With DFT (r2SCAN), we obtain for a freestanding 0.45-nm-diameter nanowire oriented along the [010] direction of TiSi (titanium monosilicide) in Pnma (4-atom Ti2Si2 repeat unit) (remark: not checked against measurements; magnetic here, unlike the bulk, perhaps spuriously) an energy per atom relative to the bulk crystal at 0 K of 1.966 eV atom⁻¹ and an excess energy per unit nominal surface area at 0 K of 2.43 J m-2.

Calculations on a free-standing (100) nanofilm (thickness 1.75 nm) of CoSi (cobalt monosilicide) in P213 (32 layers of atoms, each face ending in cobalt and silicon, cut 1.32 Å above the Co/Si layer beneath) with RPBE on rescaled r²SCAN geometries (remark: not checked against measurements) yield an energy per atom relative to the bulk crystal at 0 K of 0.180 eV atom⁻¹ and an excess energy per unit nominal surface area at 0 K of 2.32 J m-2.